First-principles data

| Formula | Symmetry | System | Functional | Remark | Result |
|---|---|---|---|---|---|
| single Ta adatom at a triangular-microfacet step edge (B step) on the (0001) face of Hf | - | - | transition-state theory on RPBE with PBEsol's prefactor | the same calculation in r2SCAN+rVV10 missed its lab check on barriers; the adatom is metastable, as it's lower once it enters or rearranges the surface; the prefactor is assumed, and may be tenfold off | Γ<sub>ex</sub> per path for step descent at 25 °C 5e+10 s⁻¹ |
| amorphous multicomponent oxide with In, Ga and Zn cations in a mole ratio of 1:2:1 | - | O atom (neighbours In at 2.12 Å (which has 5 O), In at 2.18 Å (5 O), In at 2.19 Å (5 O), In at 2.23 Å (6 O); 2.71 Å from the defect) at an O vacancy (charge +2; the missing O was bonded to 2 In, 1 Ga and 1 Zn; nearest metals In at 2.3 Å, In at 2.5 Å, Ga at 2.5 Å, Zn at 2.5 Å and In at 3.3 Å), smeared by 1 eV, energy axis anchored to the peak position measured for ZnO | r²SCAN with half a core hole | not checked against measurements; a learned potential made the glass | O K-edge absorption cross section at the 1st of 2 peaks 1.10 Mb; O K-edge XAS peak cross-section (peak 2 of 2) 0.88 Mb |
| Zr_1 on Pd(100) | - | - | PBEsol | the same calculation in r2SCAN+rVV10 missed its lab check on metal adatoms | energy of adsorption from the free atom (negative for stable adsorption) -8.865 eV |
| bare (110) facet of GaP | - | etch step *GaF2 + HF(g) → *GaF2-F + H (on 1 P), where F is shared with Ga (HF splitting its H-F bond; once the site has reacted with 2 HF), A = 1.25 nm² per surface cell | transition-state theory on rev-vdW-DF2//r²SCAN+rVV10 | not checked against measurements; a barrierless path may exist | log10(k/s⁻¹) from an intermediate at 25 °C 3.8; log10(k/s⁻¹) from an intermediate at 250 °C 7.5; log10(k/s⁻¹) from an intermediate at 600 °C 9.5 |
| Nb<sub>2</sub>N | P-31m | interstitial carbon diffusion, C replacing N at rest, the N atom expelled, fastest in-plane direction of (001), 1 bar CH<sub>4</sub> + 1 bar H<sub>2</sub>, ideal dilute solution, no compound phase | PBEsol + harmonic transition-state theory on rescaled r²SCAN geometries and vibrations | not checked against measurements; the lowest interstitial has a host atom off its site, which may take a high barrier to reach; in the undisturbed crystal it would dissolve less, bind to vacancies more strongly and perhaps move faster; reaching this path from the most stable site may cost more; beyond the dilute limit, so only a formal value | log₁₀ of the permeability Φ (atoms m⁻¹ s⁻¹) at 100 °C -21.0; log₁₀ of the permeability Φ (atoms m⁻¹ s⁻¹) at 400 °C 0.6; log₁₀ of the permeability Φ (atoms m⁻¹ s⁻¹) at 800 °C 10.9 |
| (112)[1-10] symmetric tilt grain boundary in C11b WSi2 | - | pulled perpendicular to the grain boundary at 0 K with the cross-sectional lattice fixed, 42 sites, minimum width 4.5 Å, boundaries spaced 14 Å | RPBE | not checked against measurements | change of theoretical tensile strength versus perfect crystal, same pulling direction, smallest cell -28.8 % |
| clean m-ZrO<sub>2</sub>(-111) | - | reaction Zr(CF3COO)3* + CF3COOH(g) → Zr(CF3COO)4* + H* (on O) at a top Zr atom (originally bonded to 6 O), A = 1.33 nm² per surface cell | HSE06-D3(BJ)//r²SCAN+rVV10 | not checked against measurements; a state may be metastable | ligand uptake energy (negative = exothermic) -1.09 eV |
| N on C's site near the interface of SiO2 on the polar faces of 4H-SiC | - | 3.9 Å into the 4H-SiC from interface 1, the Si face, (0001), of 4H-SiC against SiO2, at a site bonded to 4 Si, Fermi level at the VBM of 4H-SiC, against N2 molecules and graphite | HISS | one site in one model; a charge may be bound only by the small cell; not checked against measurements | E<sub>form</sub>(q = 0) 0.88 eV |
| reaction SiF<sub>3</sub>(Ge(SiH<sub>3</sub>)<sub>3</sub>) + H<sub>2</sub>O<sub>2</sub> → SiF<sub>3</sub>(OGe(SiH<sub>3</sub>)<sub>3</sub>) + H<sub>2</sub>O in aqueous solution | - | un-ionized molecules at 1 M in pure water, without explicit solvation | LC-ωPBE-D3(BJ)/SMD//B3LYP-D4 | checked against only a few measurements | ΔG at 25 °C -434.2 kJ mol⁻¹ |
| H<sub>3</sub>O⁺-assisted Si–O scission of Si(OH)<sub>3</sub>-OSi(NH<sub>2</sub>)<sub>3</sub> (SiON cluster model) by HF in water | - | reactants plus 3 explicit H2O, preformed etchant complex conc. 1 M, associative mechanism | ωB97M-V/SMD//B3LYP-D4 | this method missed its lab check | ΔG‡ component at 25 °C from the electronic energy in vacuum -79.0 kJ mol⁻¹; continuum solvation contribution to the Gibbs energy of activation at 25 °C 100.5 kJ mol⁻¹; ΔZPE‡ at 25 °C 7.2 kJ mol⁻¹; thermal enthalpy contribution to ΔG‡ at 25 °C 0.2 kJ mol⁻¹; -TΔS term in the Gibbs free energy barrier at 25 °C 0.9 kJ mol⁻¹ |
| bixbyite Y<sub>2</sub>O<sub>3</sub> | - | aluminum dopant on an yttrium site, Y site type: 6 × O at mean 2.28 Å, spin polarization 0 μB at q = 0 and 1 μB at q = -1 | HSE06 | such barriers missed their lab check, and real ones can be far lower | classical e⁻ capture barrier (CCD curve crossing, q<sub>initial</sub> = 0) 0.14 eV |
| ferroelectric orthorhombic HfO<sub>2</sub> | - | defect pair of a magnesium dopant on a hafnium site and a carbon dopant on an oxygen site, charge +1, spin 1/2, on the O site with 3 Hf at a mean 2.10 Å, about C1 symmetry, nucleus: Hf with 6 O at 2.10 to 2.26 Å and 1 C at 2.26 Å, 2.26 Å from the atom with the most spin | HSE06 | the electron may be partly the host's own | Voronoi spin population of the atom 0.057 electrons; p-projected spin magnetization within the atom's PAW sphere 0.002 electrons; d-orbital spin population in the atom's PAW sphere 0.055 electrons |
| alpha-quartz SiO<sub>2</sub> | P3<sub>2</sub>21 | defect pair of sodium at an interstitial site and a nitrogen dopant on an oxygen site, charge +1, spin 1/2, about C1 symmetry, nucleus: Si with 3 O at 1.59 to 1.63 Å and 1 N at 1.72 Å, 1.72 Å from the atom with the most spin | DD-PBE0 on HSE06 geometries | - | Voronoi spin population of the atom 0.006 electrons |
| bulk GaP (F-43m) in which 3.12% of the phosphorus sites are occupied by germanium (impurity density 7.7×10²⁰ cm⁻³) | - | periodic neutral impurities, r2SCAN lattice of the undoped host, spin-orbit coupling neglected | TASK on r²SCAN geometries | the same calculation in HSE06 missed its lab check | hole optical mass 0.442 m_e; Drude plasma frequency 1.55 eV |
| Cu | Fm-3m | interstitial C paired with Co substituting for Cu, periodic simulation cell of 108 sites | r2SCAN | not checked against measurements; the functionals find different magnetic states; a lower filling of the d orbitals may be missing | E<sub>bind</sub> for the most energetically favourable geometry found (positive if bound) 0.554 eV |
| an adlayer of atomic C on Al/Cu-terminated η2-CuAl(001) (axes b < c < a) | - | 1.23 nm² cell | r²SCAN+rVV10//rev-vdW-DF2 | not checked against measurements; the surface itself rearranges; lies above a mixture of thinner and denser layers in rev-vdW-DF2 | ΔE<sub>f</sub> per adsorbate at 2.4 nm^-2 vs. CH<sub>4</sub>(g) and H<sub>2</sub>(g), mean 2.69 eV; ΔE<sub>f</sub> per adsorbate at 4.1 nm^-2 vs. CH<sub>4</sub>(g) and H<sub>2</sub>(g), mean 2.68 eV; ΔE<sub>f</sub> per adsorbate at 6.5 nm^-2 vs. CH<sub>4</sub>(g) and H<sub>2</sub>(g), mean 2.59 eV; ΔE<sub>f</sub> per adsorbate at 8.9 nm^-2 vs. CH<sub>4</sub>(g) and H<sub>2</sub>(g), mean 2.63 eV |